Relaxed structures from a DFT study of Ag on Hf's site in HfZrO4 (P21)

They can include metastable forms and reference structures, such as a clean host or a free molecule. Learned potentials proposed many of the starting structures, and made any amorphous part.

A periodic cell (AgHf31O128Zr32, charge -1), relaxed in r2SCAN:
192
Lattice="10.1016 -10.1551 -0.0009 -10.1016 -10.1551 0.0009 -10.097 0 -10.5312" pbc="T T T"
Hf -13.962 -15.26 -10.361
Hf -8.935 -15.194 -10.359
Hf -3.877 -10.153 -10.352
Hf -13.995 -10.149 -10.371
Hf -8.927 -10.133 -10.357
Hf -13.967 -5.065 -10.365
Ag -18.892 -10.306 -10.279
Hf -8.906 -5.037 -10.33
O -7.922 -6.914 -9.859
O -7.911 -17.008 -9.824
O -2.826 -11.952 -9.835
O -12.958 -11.941 -9.829
O -7.901 -11.942 -9.834
O -12.955 -6.87 -9.835
O -2.851 -6.886 -9.821
O -7.884 -2.352 -9.785
O -5.241 -13.958 -9.34
O -10.297 -13.915 -9.325
O -15.352 -8.879 -9.322
O -10.305 -8.865 -9.336
O -5.264 -8.886 -9.336
O -10.339 -3.784 -9.295
O -5.23 -3.84 -9.32
O -0.107 -11.374 -9.163
O -5.237 -16.496 -9.13
O -10.265 -16.419 -9.132
O -15.362 -11.433 -9.147
O -10.285 -11.396 -9.131
O -5.235 -11.43 -9.127
O -0.409 -8.737 -9.136
O -5.23 -6.362 -9.12
O -10.299 -6.331 -9.14
O -7.967 -19.613 -8.61
O -12.99 -14.519 -8.605
O -7.94 -14.497 -8.605
O -2.908 -14.538 -8.599
O -2.963 -9.499 -8.565
O -13.004 -9.445 -8.613
O -7.95 -9.45 -8.601
O -8.027 -4.582 -8.487
Zr -8.978 -17.752 -8.09
Zr -13.974 -12.689 -8.068
Zr -8.919 -12.663 -8.065
Zr -3.852 -12.68 -8.068
Zr -13.97 -7.598 -8.069
Zr -8.914 -7.581 -8.076
Zr -3.858 -7.623 -8.061
Zr -8.885 -2.579 -8.041
Zr -11.285 -15.202 -7.725
Zr -6.244 -15.227 -7.737
Zr -16.317 -10.148 -7.729
Zr -11.291 -10.132 -7.738
Zr -6.231 -10.137 -7.735
Zr -1.168 -10.094 -7.725
Zr -11.283 -5.056 -7.733
Zr -6.227 -5.101 -7.715
O -7.222 -17.07 -7.196
O -12.262 -11.986 -7.19
O -7.206 -11.978 -7.186
O -2.128 -11.997 -7.215
O -7.184 -6.954 -7.185
O -12.26 -6.904 -7.196
O -2.167 -6.885 -7.176
O -7.194 -1.829 -7.183
O -4.875 -13.956 -6.679
O -9.916 -13.942 -6.661
O -14.967 -8.876 -6.669
O -9.921 -8.87 -6.694
O -4.875 -8.879 -6.656
O -4.863 -3.801 -6.659
O 0.212 -8.865 -6.606
O -9.922 -3.807 -6.639
O -9.913 -16.476 -6.466
O -4.86 -16.493 -6.47
O -14.95 -11.41 -6.471
O -9.909 -11.407 -6.471
O -4.844 -11.417 -6.469
O 0.195 -11.403 -6.472
O -9.905 -6.336 -6.467
O -4.855 -6.34 -6.448
O -7.252 -14.489 -5.963
O -2.206 -14.479 -5.968
O -12.308 -9.406 -5.974
O -7.245 -9.421 -5.956
O -2.205 -9.386 -5.964
O 2.851 -9.417 -5.989
O -2.2 -4.321 -5.952
O -7.241 -4.33 -5.943
Hf -6.234 -17.761 -5.45
Hf -11.273 -12.675 -5.431
Hf -6.217 -12.688 -5.442
Hf -1.168 -12.678 -5.443
Hf -11.274 -7.604 -5.444
Hf -6.226 -7.618 -5.421
Hf -1.171 -7.591 -5.424
Hf -6.217 -2.534 -5.43
Hf -8.928 -15.216 -5.089
Hf -3.875 -15.226 -5.102
Hf -13.979 -10.14 -5.091
Hf -8.93 -10.141 -5.107
Hf -3.882 -10.141 -5.095
Hf 1.166 -10.14 -5.094
Hf -8.93 -5.068 -5.088
Hf -3.874 -5.07 -5.084
O -2.849 -17.023 -4.573
O -7.894 -11.947 -4.566
O -2.846 -11.935 -4.576
O 2.206 -11.948 -4.568
O -7.901 -6.864 -4.573
O -2.854 -6.868 -4.551
O 2.195 -6.866 -4.571
O -2.847 -1.785 -4.56
O -5.243 -13.955 -4.076
O -0.195 -13.942 -4.059
O -10.288 -8.87 -4.119
O -5.251 -8.88 -4.055
O 4.843 -8.88 -4.078
O -5.239 -3.797 -4.055
O -0.193 -3.784 -4.056
O -0.209 -8.866 -4.046
O -5.225 -16.502 -3.874
O -0.193 -16.483 -3.861
O -10.285 -11.404 -3.872
O -5.235 -11.421 -3.873
O -0.18 -11.404 -3.865
O 4.878 -11.418 -3.861
O -0.184 -6.324 -3.858
O -5.23 -6.339 -3.847
O -2.897 -19.583 -3.351
O -2.89 -14.514 -3.354
O 2.152 -9.442 -3.35
O -7.947 -14.522 -3.334
O 2.152 -14.52 -3.332
O -7.962 -9.456 -3.334
O -2.903 -9.441 -3.338
O -2.885 -4.358 -3.335
Zr -3.864 -17.754 -2.793
Zr -8.91 -12.653 -2.802
Zr -3.864 -12.677 -2.806
Zr 1.182 -12.669 -2.8
Zr -8.938 -7.594 -2.79
Zr -3.874 -7.604 -2.783
Zr 1.179 -7.595 -2.795
Zr -3.85 -2.521 -2.786
Zr -6.232 -15.245 -2.484
Zr -1.189 -15.208 -2.453
Zr -6.257 -10.169 -2.464
Zr -11.275 -10.106 -2.477
Zr -1.188 -10.129 -2.465
Zr 3.866 -10.14 -2.474
Zr -6.237 -5.066 -2.457
Zr -1.171 -5.038 -2.445
O 2.912 -6.953 -1.956
O -2.195 -17.008 -1.908
O -7.183 -12.031 -1.915
O -2.15 -11.978 -1.932
O 2.897 -11.984 -1.925
O -7.213 -6.91 -1.914
O -2.159 -6.885 -1.92
O -2.119 -1.827 -1.921
O -10.077 -8.747 -1.529
O -4.85 -13.979 -1.419
O 0.177 -13.925 -1.396
O -4.913 -8.882 -1.397
O 0.173 -8.86 -1.398
O 5.226 -8.886 -1.411
O -4.865 -3.802 -1.405
O 0.204 -3.762 -1.381
O -4.858 -16.51 -1.199
O 0.198 -16.448 -1.193
O -4.826 -11.422 -1.223
O 0.193 -11.393 -1.2
O 5.254 -11.422 -1.2
O -9.858 -11.347 -1.23
O -4.862 -6.343 -1.187
O 0.207 -6.306 -1.193
O -2.204 -14.469 -0.688
O 2.854 -14.482 -0.697
O -7.234 -9.44 -0.692
O -2.224 -9.394 -0.706
O 2.847 -9.424 -0.706
O 7.874 -9.41 -0.689
O 2.914 -4.48 -0.698
O -2.191 -4.312 -0.693
Hf -1.153 -17.789 -0.165
Hf -6.193 -12.771 -0.189
Hf -1.179 -12.669 -0.17
Hf 3.879 -12.686 -0.168
Hf -6.256 -7.606 -0.152
Hf -1.169 -7.587 -0.171
Hf 3.871 -7.616 -0.176
Hf -1.129 -2.484 -0.169

A periodic cell (AgHf31O128Zr32, charge +1), relaxed in r2SCAN:
192
Lattice="10.1016 -10.1551 -0.0009 -10.1016 -10.1551 0.0009 -10.097 0 -10.5312" pbc="T T T"
Hf -13.951 -15.26 -10.365
Hf -8.93 -15.22 -10.358
Hf -13.984 -10.152 -10.359
Hf -8.926 -10.147 -10.359
Hf -3.881 -10.145 -10.367
Hf -13.98 -5.078 -10.363
Hf -8.925 -5.055 -10.359
Ag -18.949 -10.362 -10.173
O -7.911 -17.028 -9.811
O -12.948 -11.945 -9.83
O -7.895 -11.95 -9.83
O -2.834 -11.941 -9.822
O -12.951 -6.873 -9.826
O -7.899 -6.859 -9.836
O -2.845 -6.886 -9.833
O -7.913 -2.01 -9.832
O -10.297 -13.958 -9.327
O -5.243 -13.957 -9.332
O -15.357 -8.885 -9.305
O -10.302 -8.873 -9.342
O -5.244 -8.882 -9.333
O -0.193 -8.871 -9.324
O -10.304 -3.782 -9.298
O -5.22 -3.825 -9.334
O -10.295 -16.506 -9.122
O -5.238 -16.501 -9.129
O -15.342 -11.441 -9.145
O -10.279 -11.418 -9.125
O -5.226 -11.424 -9.125
O -0.155 -11.42 -9.108
O -10.279 -6.328 -9.134
O -5.228 -6.349 -9.123
O -12.988 -14.532 -8.605
O -7.947 -14.524 -8.601
O -2.897 -14.524 -8.611
O -13.003 -9.453 -8.609
O -7.939 -9.439 -8.614
O -2.888 -9.438 -8.608
O -7.927 -4.355 -8.606
O -7.975 -19.682 -8.546
Zr -8.937 -17.754 -8.061
Zr -13.947 -12.7 -8.067
Zr -8.915 -12.681 -8.062
Zr -3.868 -12.686 -8.062
Zr -13.965 -7.604 -8.062
Zr -8.917 -7.601 -8.068
Zr -3.863 -7.601 -8.065
Zr -8.905 -2.566 -7.97
Zr -11.282 -15.219 -7.724
Zr -6.236 -15.221 -7.735
Zr -16.264 -10.169 -7.709
Zr -11.284 -10.144 -7.735
Zr -6.234 -10.143 -7.736
Zr -1.2 -10.117 -7.701
Zr -11.294 -5.071 -7.733
Zr -6.205 -5.077 -7.723
O -7.207 -17.077 -7.198
O -12.252 -11.994 -7.185
O -7.206 -11.983 -7.185
O -2.126 -11.983 -7.209
O -12.258 -6.906 -7.194
O -7.205 -6.902 -7.192
O -2.155 -6.907 -7.177
O -7.185 -1.841 -7.186
O -9.916 -13.958 -6.663
O -4.869 -13.961 -6.673
O -14.953 -8.881 -6.651
O -9.92 -8.882 -6.692
O -4.867 -8.882 -6.67
O 0.171 -8.873 -6.656
O -4.86 -3.804 -6.662
O -9.922 -3.819 -6.645
O -9.901 -16.495 -6.467
O -4.859 -16.497 -6.468
O -14.945 -11.418 -6.468
O -9.906 -11.42 -6.456
O -4.844 -11.42 -6.466
O -9.903 -6.341 -6.467
O -4.853 -6.338 -6.458
O 0.199 -11.421 -6.449
O -7.249 -14.495 -5.964
O -2.204 -14.48 -5.97
O -12.302 -9.414 -5.974
O -7.249 -9.408 -5.966
O -2.208 -9.406 -5.956
O 2.839 -9.408 -6.012
O -7.259 -4.325 -5.972
O -2.197 -4.337 -5.957
Hf -6.223 -17.762 -5.438
Hf -11.269 -12.692 -5.427
Hf -6.217 -12.696 -5.441
Hf -1.176 -12.691 -5.42
Hf -11.272 -7.612 -5.441
Hf -6.224 -7.613 -5.433
Hf -1.177 -7.601 -5.422
Hf -6.213 -2.544 -5.42
Hf -8.928 -15.226 -5.096
Hf -3.874 -15.232 -5.099
Hf -8.926 -10.151 -5.106
Hf -13.966 -10.146 -5.083
Hf -3.894 -10.141 -5.09
Hf 1.169 -10.146 -5.089
Hf -8.924 -5.087 -5.08
Hf -3.87 -5.08 -5.084
O -2.852 -17.03 -4.573
O -7.884 -11.949 -4.558
O -2.85 -11.94 -4.574
O 2.21 -11.943 -4.568
O -7.892 -6.868 -4.57
O 2.201 -6.873 -4.57
O -2.837 -1.789 -4.556
O -2.857 -6.879 -4.548
O -5.243 -13.959 -4.069
O -0.19 -13.952 -4.061
O -10.287 -8.886 -4.121
O -5.258 -8.88 -4.061
O -0.203 -8.877 -4.062
O 4.844 -8.884 -4.074
O -5.239 -3.806 -4.059
O -0.189 -3.799 -4.062
O -5.232 -16.501 -3.868
O -0.19 -16.493 -3.862
O -5.234 -11.422 -3.864
O -0.178 -11.414 -3.86
O 4.879 -11.423 -3.862
O -0.183 -6.338 -3.863
O -10.263 -11.42 -3.839
O -5.231 -6.345 -3.848
O -2.887 -14.515 -3.354
O 2.162 -9.443 -3.359
O -2.896 -19.584 -3.349
O -7.943 -14.524 -3.342
O 2.162 -14.523 -3.338
O -7.958 -9.453 -3.329
O -2.912 -9.45 -3.331
O -2.887 -4.363 -3.338
Zr -3.87 -17.756 -2.797
Zr -8.896 -12.685 -2.801
Zr -3.851 -12.684 -2.81
Zr 1.187 -12.677 -2.794
Zr -8.933 -7.602 -2.795
Zr -3.881 -7.617 -2.783
Zr 1.181 -7.604 -2.799
Zr -3.855 -2.528 -2.794
Zr -6.233 -15.236 -2.476
Zr -1.18 -15.21 -2.463
Zr -6.274 -10.182 -2.475
Zr -11.28 -10.115 -2.48
Zr -1.187 -10.14 -2.466
Zr 3.869 -10.146 -2.469
Zr -6.239 -5.079 -2.455
Zr -1.178 -5.057 -2.466
O -2.187 -17.018 -1.916
O -7.188 -12.017 -1.909
O -2.147 -11.985 -1.927
O 2.899 -11.985 -1.923
O -7.219 -6.921 -1.899
O -2.165 -6.896 -1.922
O 2.892 -6.915 -1.931
O -2.116 -1.843 -1.919
O -10.058 -8.773 -1.538
O -4.856 -13.972 -1.412
O 0.186 -13.94 -1.397
O -4.959 -8.902 -1.387
O 0.169 -8.869 -1.405
O 5.221 -8.881 -1.411
O -4.867 -3.812 -1.403
O 0.185 -3.771 -1.395
O -4.866 -16.501 -1.199
O 0.192 -16.463 -1.194
O -4.825 -11.434 -1.214
O 0.195 -11.405 -1.199
O 5.26 -11.424 -1.201
O -4.862 -6.357 -1.186
O 0.197 -6.319 -1.201
O -9.894 -11.351 -1.146
O -2.199 -14.475 -0.698
O 2.848 -14.491 -0.692
O -2.234 -9.391 -0.711
O 2.84 -9.411 -0.708
O 7.868 -9.401 -0.71
O 2.866 -4.363 -0.704
O -2.2 -4.332 -0.694
O -7.268 -9.484 -0.622
Hf -1.165 -17.783 -0.206
Hf -6.143 -12.735 -0.202
Hf -1.168 -12.683 -0.169
Hf 3.877 -12.69 -0.169
Hf -1.175 -7.6 -0.173
Hf 3.871 -7.615 -0.171
Hf -1.186 -2.54 -0.166
Hf -6.251 -7.606 -0.137

A periodic cell (AgHf31O128Zr32, charge -2, atomic moments summing to 1 μB), relaxed in r2SCAN:
192
Lattice="10.1016 -10.1551 -0.0009 -10.1016 -10.1551 0.0009 -10.097 0 -10.5312" pbc="T T T"
Hf -13.961 -15.255 -10.361
Hf -8.927 -15.198 -10.359
Hf -3.873 -10.161 -10.354
Hf -13.983 -10.142 -10.376
Hf -8.922 -10.136 -10.361
Hf -13.967 -5.064 -10.363
Ag -18.886 -10.26 -10.314
Hf -8.904 -5.045 -10.336
O -7.913 -6.919 -9.858
O -7.884 -16.983 -9.827
O -2.851 -11.969 -9.843
O -12.956 -11.945 -9.832
O -7.901 -11.942 -9.836
O -12.945 -6.87 -9.838
O -2.842 -6.885 -9.827
O -7.904 -2.332 -9.803
O -5.244 -13.956 -9.341
O -10.293 -13.918 -9.328
O -15.322 -8.867 -9.333
O -10.294 -8.871 -9.335
O -5.258 -8.885 -9.337
O -10.336 -3.821 -9.311
O -5.233 -3.833 -9.324
O -15.364 -11.425 -9.153
O -5.22 -16.488 -9.12
O -10.256 -16.425 -9.137
O -10.283 -11.4 -9.136
O -5.242 -11.427 -9.127
O -0.198 -11.447 -9.117
O -0.392 -8.749 -9.143
O -5.225 -6.36 -9.124
O -10.291 -6.348 -9.137
O -12.986 -14.518 -8.607
O -7.935 -14.49 -8.605
O -2.906 -14.538 -8.596
O -7.945 -9.454 -8.602
O -2.956 -9.504 -8.571
O -12.991 -9.445 -8.615
O -7.901 -19.526 -8.549
O -8.021 -4.576 -8.499
Zr -8.946 -17.761 -8.093
Zr -13.979 -12.681 -8.072
Zr -8.916 -12.663 -8.065
Zr -3.854 -12.678 -8.07
Zr -13.968 -7.598 -8.07
Zr -8.907 -7.587 -8.075
Zr -3.848 -7.625 -8.068
Zr -8.917 -2.561 -8.068
Zr -11.277 -15.209 -7.73
Zr -6.239 -15.225 -7.733
Zr -16.333 -10.132 -7.738
Zr -11.285 -10.134 -7.74
Zr -6.225 -10.135 -7.733
Zr -1.152 -10.114 -7.742
Zr -11.28 -5.061 -7.737
Zr -6.229 -5.095 -7.724
O -7.217 -17.045 -7.175
O -12.26 -11.985 -7.197
O -7.205 -11.974 -7.185
O -2.155 -11.999 -7.189
O -7.177 -6.953 -7.19
O -12.25 -6.91 -7.198
O -2.158 -6.89 -7.184
O -7.209 -1.818 -7.192
O -4.873 -13.953 -6.674
O -9.915 -13.943 -6.664
O -14.963 -8.872 -6.67
O -9.916 -8.872 -6.695
O -4.868 -8.875 -6.659
O -4.864 -3.8 -6.668
O 0.222 -8.868 -6.608
O -9.922 -3.805 -6.649
O -9.911 -16.477 -6.461
O -4.848 -16.49 -6.465
O -14.945 -11.415 -6.472
O -9.904 -11.408 -6.482
O -4.848 -11.412 -6.469
O 0.192 -11.403 -6.463
O -9.899 -6.338 -6.467
O -4.85 -6.34 -6.456
O -7.251 -14.479 -5.958
O -2.2 -14.489 -5.966
O -12.303 -9.409 -5.975
O -7.241 -9.417 -5.961
O -2.197 -9.39 -5.968
O -2.197 -4.322 -5.959
O 2.874 -9.42 -5.942
O -7.24 -4.333 -5.949
Hf -6.227 -17.759 -5.443
Hf -11.272 -12.674 -5.439
Hf -6.217 -12.68 -5.434
Hf -1.169 -12.68 -5.444
Hf -11.269 -7.607 -5.443
Hf -6.219 -7.615 -5.425
Hf -1.161 -7.601 -5.432
Hf -6.222 -2.527 -5.445
Hf -8.925 -15.216 -5.086
Hf -3.872 -15.224 -5.099
Hf -13.98 -10.141 -5.094
Hf -8.926 -10.143 -5.109
Hf -3.873 -10.143 -5.099
Hf 1.174 -10.139 -5.096
Hf -8.927 -5.066 -5.093
Hf -3.872 -5.065 -5.093
O -2.842 -17.024 -4.572
O 2.204 -11.952 -4.568
O -7.899 -11.947 -4.566
O -2.841 -11.938 -4.568
O -7.897 -6.863 -4.58
O -2.844 -6.864 -4.564
O 2.202 -6.863 -4.564
O -2.852 -1.791 -4.57
O -5.242 -13.955 -4.073
O -0.195 -13.946 -4.062
O -10.285 -8.873 -4.122
O -5.24 -8.875 -4.058
O 4.852 -8.874 -4.071
O -5.243 -3.794 -4.069
O -0.196 -3.784 -4.056
O -0.2 -8.866 -4.046
O -5.218 -16.501 -3.87
O -0.184 -16.487 -3.861
O -10.296 -11.404 -3.901
O -5.227 -11.418 -3.877
O -0.178 -11.407 -3.862
O 4.871 -11.414 -3.868
O -5.227 -6.332 -3.858
O -0.18 -6.325 -3.857
O -2.895 -19.59 -3.353
O -7.948 -14.524 -3.33
O -2.887 -14.514 -3.35
O 2.154 -14.516 -3.34
O -7.956 -9.453 -3.346
O -2.886 -9.437 -3.348
O 2.149 -9.446 -3.337
O -2.89 -4.366 -3.339
Zr -3.856 -17.759 -2.793
Zr -3.868 -12.672 -2.807
Zr 1.184 -12.672 -2.802
Zr -8.928 -12.642 -2.789
Zr -8.928 -7.603 -2.792
Zr -3.861 -7.593 -2.795
Zr 1.182 -7.594 -2.794
Zr -3.861 -2.521 -2.794
Zr -6.233 -15.239 -2.484
Zr -1.184 -15.214 -2.455
Zr -11.271 -10.132 -2.475
Zr -1.182 -10.13 -2.466
Zr 3.869 -10.136 -2.475
Zr -6.233 -5.058 -2.465
Zr -6.24 -10.14 -2.446
Zr -1.173 -5.044 -2.446
O 2.918 -6.952 -1.953
O -2.187 -17.012 -1.91
O -7.185 -12.017 -1.919
O -2.149 -11.979 -1.931
O 2.894 -11.98 -1.927
O -7.21 -6.88 -1.929
O -2.145 -6.897 -1.923
O -2.167 -1.83 -1.917
O -10.074 -8.757 -1.537
O -4.851 -13.972 -1.416
O 0.177 -13.93 -1.401
O -4.824 -8.87 -1.408
O 0.185 -8.866 -1.398
O 5.23 -8.884 -1.41
O -4.866 -3.795 -1.406
O 0.207 -3.791 -1.381
O -9.922 -11.41 -1.289
O -4.851 -16.506 -1.201
O 0.205 -16.454 -1.193
O -4.825 -11.414 -1.225
O 0.198 -11.4 -1.201
O 5.239 -11.416 -1.202
O -4.855 -6.331 -1.198
O 0.212 -6.322 -1.192
O -7.15 -9.368 -0.75
O -2.201 -14.47 -0.69
O 2.852 -14.47 -0.705
O -2.192 -9.411 -0.696
O 2.854 -9.424 -0.702
O 7.876 -9.414 -0.69
O 2.919 -4.475 -0.696
O -2.192 -4.326 -0.696
Hf -1.141 -17.797 -0.164
Hf -6.206 -12.756 -0.193
Hf -1.177 -12.671 -0.173
Hf 3.879 -12.684 -0.17
Hf -6.242 -7.613 -0.174
Hf -1.163 -7.596 -0.169
Hf 3.88 -7.615 -0.176
Hf -1.126 -2.487 -0.168

A periodic cell (AgHf31O128Zr32, atomic moments summing to 0.9 μB), relaxed in r2SCAN:
192
Lattice="10.1016 -10.1551 -0.0009 -10.1016 -10.1551 0.0009 -10.097 0 -10.5312" pbc="T T T"
Hf -13.946 -15.265 -10.362
Hf -8.931 -15.207 -10.358
Hf -3.877 -10.151 -10.357
Hf -13.984 -10.148 -10.366
Hf -8.923 -10.142 -10.36
Hf -13.971 -5.073 -10.366
Hf -8.915 -5.049 -10.353
Ag -18.899 -10.352 -10.256
O -7.908 -17.024 -9.822
O -2.826 -11.95 -9.831
O -12.949 -11.943 -9.831
O -7.894 -11.945 -9.833
O -12.947 -6.873 -9.831
O -7.902 -6.876 -9.841
O -2.841 -6.889 -9.825
O -7.904 -2.182 -9.817
O -5.238 -13.96 -9.339
O -10.293 -13.931 -9.327
O -15.348 -8.882 -9.317
O -10.299 -8.868 -9.338
O -5.255 -8.883 -9.335
O -10.316 -3.787 -9.299
O -5.216 -3.83 -9.335
O -15.352 -11.436 -9.154
O -0.343 -8.786 -9.186
O -5.234 -16.501 -9.132
O -10.27 -16.449 -9.131
O -10.278 -11.405 -9.129
O -5.227 -11.43 -9.128
O -0.121 -11.396 -9.144
O -5.222 -6.355 -9.121
O -10.279 -6.33 -9.134
O -7.965 -19.65 -8.606
O -12.984 -14.524 -8.605
O -7.939 -14.509 -8.605
O -2.901 -14.535 -8.607
O -2.939 -9.481 -8.578
O -12.999 -9.45 -8.613
O -7.941 -9.443 -8.609
O -7.955 -4.417 -8.572
Zr -8.967 -17.76 -8.084
Zr -13.957 -12.691 -8.07
Zr -8.914 -12.672 -8.066
Zr -3.854 -12.684 -8.065
Zr -13.966 -7.602 -8.066
Zr -8.913 -7.596 -8.07
Zr -3.855 -7.616 -8.062
Zr -8.915 -2.562 -7.989
Zr -11.278 -15.211 -7.725
Zr -6.24 -15.23 -7.737
Zr -16.295 -10.156 -7.722
Zr -11.284 -10.139 -7.736
Zr -6.227 -10.143 -7.737
Zr -1.178 -10.097 -7.723
Zr -11.29 -5.068 -7.735
Zr -6.207 -5.083 -7.723
O -7.214 -17.08 -7.2
O -12.253 -11.99 -7.189
O -7.203 -11.979 -7.186
O -2.121 -11.997 -7.216
O -12.255 -6.908 -7.195
O -7.198 -6.913 -7.188
O -2.156 -6.899 -7.177
O -7.194 -1.833 -7.19
O -9.912 -13.951 -6.663
O -4.869 -13.961 -6.678
O -14.957 -8.881 -6.663
O -9.918 -8.878 -6.689
O -4.872 -8.879 -6.662
O -4.859 -3.802 -6.666
O 0.205 -8.874 -6.619
O -9.92 -3.817 -6.644
O -9.906 -16.489 -6.468
O -4.857 -16.498 -6.47
O -14.947 -11.415 -6.474
O -9.904 -11.414 -6.464
O -4.84 -11.419 -6.469
O 0.198 -11.415 -6.461
O -9.902 -6.34 -6.467
O -4.851 -6.339 -6.453
O -7.248 -14.493 -5.965
O -2.203 -14.483 -5.97
O -12.302 -9.411 -5.973
O -7.248 -9.41 -5.965
O -2.201 -9.395 -5.962
O 2.851 -9.419 -6
O -7.25 -4.329 -5.963
O -2.194 -4.329 -5.955
Hf -6.228 -17.765 -5.448
Hf -11.267 -12.684 -5.429
Hf -6.212 -12.694 -5.445
Hf -1.173 -12.687 -5.433
Hf -11.27 -7.61 -5.44
Hf -6.224 -7.613 -5.428
Hf -1.169 -7.599 -5.423
Hf -6.214 -2.539 -5.43
Hf -8.924 -15.225 -5.095
Hf -3.874 -15.232 -5.101
Hf -13.971 -10.145 -5.088
Hf -8.925 -10.146 -5.104
Hf -3.883 -10.139 -5.098
Hf 1.171 -10.141 -5.091
Hf -8.923 -5.081 -5.083
Hf -3.868 -5.075 -5.085
O -2.848 -17.029 -4.573
O -7.883 -11.947 -4.562
O -2.844 -11.938 -4.579
O 2.21 -11.948 -4.57
O -7.894 -6.868 -4.569
O -2.851 -6.874 -4.551
O 2.201 -6.872 -4.571
O -2.841 -1.79 -4.561
O -5.239 -13.959 -4.074
O -0.189 -13.949 -4.062
O -10.286 -8.878 -4.11
O -5.25 -8.88 -4.062
O 4.848 -8.883 -4.077
O -5.236 -3.802 -4.061
O -0.186 -3.793 -4.061
O -0.204 -8.872 -4.049
O -5.225 -16.504 -3.87
O -0.187 -16.491 -3.861
O -10.272 -11.413 -3.857
O -5.227 -11.423 -3.873
O -0.176 -11.41 -3.865
O 4.88 -11.422 -3.864
O -0.18 -6.332 -3.861
O -5.227 -6.343 -3.849
O -2.884 -14.518 -3.356
O 2.161 -9.444 -3.354
O -2.892 -19.588 -3.349
O -7.941 -14.525 -3.342
O 2.162 -14.523 -3.337
O -7.955 -9.455 -3.333
O -2.904 -9.446 -3.337
O -2.883 -4.362 -3.337
Zr -3.861 -17.758 -2.793
Zr -8.898 -12.671 -2.805
Zr -3.847 -12.683 -2.817
Zr 1.188 -12.676 -2.799
Zr -8.934 -7.601 -2.788
Zr -3.874 -7.611 -2.785
Zr 1.183 -7.601 -2.799
Zr -3.849 -2.525 -2.792
Zr -6.23 -15.242 -2.482
Zr -1.181 -15.215 -2.457
Zr -6.256 -10.173 -2.478
Zr -11.274 -10.111 -2.471
Zr -1.183 -10.135 -2.467
Zr 3.873 -10.143 -2.471
Zr -6.234 -5.074 -2.457
Zr -1.172 -5.05 -2.457
O -2.185 -17.019 -1.91
O -7.177 -12.024 -1.912
O -2.142 -11.983 -1.933
O 2.901 -11.984 -1.925
O -7.212 -6.919 -1.909
O -2.158 -6.893 -1.922
O 2.902 -6.93 -1.94
O -2.112 -1.836 -1.922
O -10.049 -8.773 -1.512
O -4.846 -13.977 -1.42
O 0.186 -13.936 -1.398
O -4.924 -8.894 -1.396
O 0.176 -8.866 -1.401
O 5.228 -8.885 -1.41
O -4.861 -3.809 -1.407
O 0.199 -3.774 -1.39
O -4.859 -16.505 -1.198
O 0.199 -16.46 -1.193
O -9.861 -11.364 -1.2
O -4.812 -11.431 -1.226
O 0.198 -11.4 -1.201
O 5.26 -11.425 -1.202
O -4.859 -6.352 -1.188
O 0.204 -6.318 -1.198
O -2.197 -14.473 -0.694
O 2.855 -14.489 -0.697
O -7.232 -9.474 -0.669
O -2.222 -9.394 -0.709
O 2.846 -9.414 -0.708
O 7.878 -9.412 -0.695
O 2.891 -4.407 -0.704
O -2.191 -4.324 -0.693
Hf -1.148 -17.791 -0.172
Hf -6.136 -12.749 -0.213
Hf -1.168 -12.676 -0.171
Hf 3.881 -12.691 -0.17
Hf -1.169 -7.596 -0.172
Hf 3.875 -7.615 -0.173
Hf -1.153 -2.515 -0.169
Hf -6.249 -7.61 -0.147

A periodic cell (AgHf15O64Zr16, charge +1), relaxed in HSE06 with forces of up to 0.12 eV/Å left:
96
Lattice="-0.0046 0 10.5321 10.0993 0 5.2652 -0.0023 10.1551 5.266" pbc="T T T"
O 2.13 0.615 1.984
Zr 1.16 2.561 2.466
O 2.869 3.236 3.324
O 0.139 1.29 3.81
O 5.234 1.272 3.868
O 0.186 6.395 3.869
O 0.191 3.838 4.052
O 2.839 0.751 4.512
O 7.872 0.751 4.546
O 2.868 5.801 4.555
Hf 3.857 2.544 5.105
Hf 1.181 0.004 5.437
Hf 6.226 0.021 5.447
Hf 1.179 5.1 5.444
O 2.192 3.311 5.968
O 7.23 3.259 5.986
O 2.19 8.225 5.964
O 9.975 1.26 6.399
O 4.85 1.269 6.473
O 4.901 6.33 6.469
O 4.87 3.801 6.703
O 2.173 0.739 7.189
O 7.225 0.747 7.193
O 2.194 5.828 7.19
O 7.246 5.812 7.186
Zr 6.215 2.539 7.746
Zr 1.156 2.559 7.729
Zr 6.265 7.6 7.736
Zr 1.202 7.574 7.835
Zr 8.882 0.026 8.097
Zr 3.878 5.061 8.079
Zr 8.924 5.095 8.072
Zr 3.938 10.13 8.096
O 2.852 3.26 8.636
O 7.904 3.291 8.615
O 2.895 8.332 8.619
O 7.976 8.324 8.617
O -0.004 1.41 8.933
O 5.108 1.25 9.132
O 5.234 6.337 9.115
O 0.178 6.358 9.15
O 5.219 3.796 9.343
O 0.172 3.854 9.328
O 5.254 8.886 9.324
O 0.18 8.899 9.364
O 7.85 0.773 9.799
O 2.841 5.826 9.822
O 7.915 5.824 9.83
O 2.764 0.66 9.919
Hf 3.836 2.541 10.394
Hf 8.912 2.566 10.354
Hf 3.884 7.6 10.375
Hf 8.915 7.619 10.368
Hf 6.202 0.011 10.714
Hf 1.168 5.073 10.713
Hf 6.23 5.067 10.702
O 2.177 3.284 11.267
O 7.231 3.28 11.253
O 2.217 8.37 11.257
O 7.268 8.386 11.264
O 9.914 1.273 11.653
O 4.869 6.344 11.737
O 4.827 1.263 11.767
O 9.913 6.384 11.775
O 4.855 3.802 11.946
O 9.9 3.833 11.938
O 4.874 8.884 11.955
O 9.972 8.9 11.986
O 7.206 0.75 12.445
O 7.222 5.816 12.449
O 2.172 5.809 12.461
Zr 6.22 2.554 13.01
Zr 1.212 7.621 13.013
Zr 6.247 7.62 12.997
Zr 8.905 0.043 13.311
Zr 3.856 5.069 13.329
Zr 8.905 5.099 13.339
Zr 3.819 10.118 13.32
O 7.87 3.333 13.894
O 2.908 8.306 13.883
O 7.963 8.346 13.865
O 5.232 6.34 14.372
O 5.203 3.812 14.602
O 5.274 8.874 14.585
O 0.213 8.991 14.697
O 7.898 5.851 15.094
Hf 8.923 2.527 15.578
Hf 3.958 7.572 15.598
Hf 8.92 7.62 15.662
Hf 6.249 5.04 15.971
Ag 1.236 9.947 16.207
O 7.254 8.389 16.525
O 9.918 6.349 17.02
O 9.894 3.791 17.22
O 4.867 8.863 17.206
O 9.951 8.891 17.265
